Cu2InAlO4 (R-3m), Pb substituting for In, 1 in 4 | RPBE (remark: doubtful) | net spin moment of the cell: 0.116 μB | largest spin moment on one atom: 0.021 μB
C1 Ge1 Si2 (11-20) (P3m1, No. 156), 3.5 Å thick film | PBEsol+D3(BJ) | electron affinity: 4.5 eV
ordered Cd0.5Hg0.5Se0.25Te0.75 (Cm, No. 8) | PET-OMat-S+D3(BJ) (machine-learned potential) | shear modulus (Hill average): 11.55 GPa | Young's modulus (Hill average): 31.63 GPa | highest zone-centre vibration of the computed cell: 171.9 cm⁻¹ | energy of mixing from Cd4SeTe3 and Hg4SeTe3 in the Cm structure: 4.131 meV/atom | Poisson's ratio (Hill average): 0.369 | longitudinal speed of sound in a polycrystal: 2.876 km/s
Cu2AlInF8 (Immm) | DFT-r2SCAN (remark: doubtful: it includes the strain energy of another functional's geometry) | energy of mixing from CuInF4 and CuAlF4 in the Cmmm structure: 9.306 meV/atom
rock-salt TaC, V_Ta[0], 32-atom supercell, C-rich conditions | LAK (remark: doubtful: it includes the strain energy of another functional's geometry) | defect formation energy: 2.0 eV
Li2AgCd, (110) film, about 9 Å thick | DFT-PBE | work function: 3.8 eV
In1 K1 S2 (110) (I-42d, No. 122), 7.6 Å thick film | DFT-PBEsol | electron affinity: 2.9 eV
Na3 Pb2 (110) (C2/m, No. 12), 15.2 Å thick film | DFT (LDA) | work function: 2.9 eV
Cd3SeTe2 (I-4m2), neutral Se vacancy, 30-atom cell | optB88-vdW | computed widest gap near the Fermi level: 1.063 eV | computed gap between filled and empty levels: 1.063 eV
CdZn3S4 (P3m1), Sb substituting for Cd, 1 in 4 | r2SCAN+D3(BJ) | net spin moment of the cell: 1 μB | largest spin moment on one atom: 0.205 μB
cubic AlF3 | HSE06@PBE | computed band gap: 10.0 eV [expt.: AlF3 (R-3c): band gap 11.0 eV (approximate value)]
Ga3 P2 Sb1 (010) (Imm2, No. 44), 18.2 Å thick film | MACE-MPA-0+D3(BJ) (machine-learned potential) | surface energy: 1.0 J/m²
B8 AlAs (11-20), 5.6 Å thick film | DFT-PBE | work function: 5.3 eV
Cu1 Li2 O2 (010) (Immm, No. 71), 7.4 Å thick film | DFT-r2SCAN | computed band gap: 0.7 eV
AlB2-type YB2, V_B[0], 24-atom supercell | DFT-PBEsol | density of states within about 0.4 eV of the Fermi level: 0.333 states/eV per atom
As1 Mn2 P1 S6, isolated sheet | DFT-PBE | largest spin moment on one atom: 1.984 μB
ordered Cs0.5K0.5Ba2AsBr2 (Imm2, No. 44) | DFT-PBE (remark: doubtful) | hole mass (harmonic mean over directions): 2.040 m_e
Cu1 Ti1 W1 (P3m1, No. 156) | DFT-PBE | lattice constant a: 4.554 Å | lattice constant c: 2.516 Å
B2 C1 Ni2 Y1 (I4/mmm, No. 139), V_B[0], 30-atom supercell | DFT-PBEsol | density of states within about 0.4 eV of the Fermi level: 0.319 states/eV per atom
Al2 As3 Ga1 (100) (I-4m2, No. 119), 8.1 Å thick film | HSE06@PBE | electron affinity: 3.8 eV
Cu2 O1 Se1 (C2, No. 5), S_Se, 1/8 substitution | DFT (LDA) | lattice constant a: 4.429 Å | lattice constant b: 4.419 Å | lattice constant c: 5.732 Å | mean distance from the doped site to its 4 nearest neighbours: 2.222 Å | change in volume per atom: -0.969 %
Ge1 Mo1 Si1 (110) (I4mm, No. 107), 4.6 Å thick film | DFT-PBEsol | mean distance to the nearest neighbour: 2.517 Å | distance between the film's outermost nuclei: 2.553 Å | shortest distance between two atoms: 2.468 Å
HfTi3O8 (Pm), neutral O vacancy (site 5 of 8), 24-atom cell | HSE03 | computed widest gap near the Fermi level: 2.756 eV | computed gap between filled and empty levels: 1.389 eV
ordered Cd0.2Zn0.8S0.6Te0.4 (R3m, No. 160) | DFT-PBE | bulk modulus: 52 GPa